r2SCAN+rVV10//rev-vdW-DF2 predicts that CH2C(C)C(C)CH2(ads) on Ru(0001) (remark: the same calculation in rev-vdW-DF2 missed its lab check) has a formation energy ΔEf with respect to gaseous CH4 and H2 of 5.85 eV.